At the r²SCAN level, orthorhombic AlCePt [Imm2] shows a ΔE$_f$ of -1.01 eV/atom.
At the GGA-PBEsol level, the (11$\bar{1}$) face of monoclinic praseodymium(III) hydride (PrH$_3$) [C2/m] (remark: perhaps lowered by a distortion) shows a specific surface energy of 0.67 J/m2.
According to spin-polarised G0W0 from HSE06, orthorhombic Cu$_3$InO$_6$ [Cmmm] has an energy of the lowest unoccupied d state relative to the CBM (G0W0 on HSE06) of 0.00 eV.
According to r²SCAN, orthorhombic AlN$_4$TaTi [Imma] has a D$_{calc}$ of 6.77 g/cc, an energy relative to the most stable decomposition products of 85 meV/atom and an atomization energy per atom of 6.49 eV/atom.
According to r²SCAN, monoclinic Cu$_3$RuSi$_3$ [C2/m] has a D$_{calc}$ of 7.05 g/cc, an energy relative to the most stable decomposition products of 85 meV/atom, an atomization energy per atom of 4.77 eV/atom and a D(E$_F$) of 0.20 per eV per atom.
According to r²SCAN+U+rVV10, orthorhombic AlSe$_3$Ti [P2$_1$2$_1$2$_1$] has a ΔE$_f$ of -1.11 eV/atom.
At the HSE level, pilsenite (Bi$_4$Te$_3$) shows a computed band gap of 0.00 eV.
According to r²SCAN, NaV2O4 [Pnma] has a site magnetic moment (max.) of 1.23 μB, a saturation magnetization of 0.50 T, a Fermi-level spin polarization magnitude of 100 % and an E(lowest non-FM order) − E(FM) of 20 meV per magnetic atom.
At the AFQMC on the volume (with the RPA's size correction) level, diopside-type CaGe$_2$MgO$_6$ shows an AFQMC bulk modulus of 98 GPa, an equilibrium volume V$_0$ from auxiliary-field QMC of 11.88 Å^3/atom and a volume correction ΔV/V from AFQMC of 0.1 %.
At the r²SCAN level, monoclinic CaTe$_5$Ti$_2$ [Cm] shows a magnetic moment of 0.00 Bohr magnetons per atom.
At the r²SCANh level, cubic AlLi$_6$Mg$_6$P$_8$Sc [F$\bar{4}$3m] shows a ΔE$_f$ of -0.91 eV/atom.
According to r²SCAN, tetragonal BiNb$_4$W$_5$ (110) [P4/m] has a specific surface energy of 2.15 J/m2.
According to r²SCAN, BaFeTe3 [Cmcm] has a computed band gap of 0.00 eV.
At the r²SCAN level, Ba3Zn3Bi4 [C2/c] shows a cell volume per atom of 34.1 Å^3/atom.
At the r²SCAN level, SrCdAlF7 [P21/c] shows a computed band gap of 5.84 eV.
According to r²SCAN, Hf2VAu [Imm2] has a cell volume per atom of 19.0 Å^3/atom.